Simulation summary

NbAgCuAl (#99) by r²SCAN => ρ(300 K) 10.7 micro-ohm cm
fcc Al, (111) in-plane biaxial strain of -0.8% by r²SCAN => ρ(300 K) 2.0 micro-ohm cm [experimental value: unstrained Al (Fm-3m): resistivity = 2.7 μΩ cm]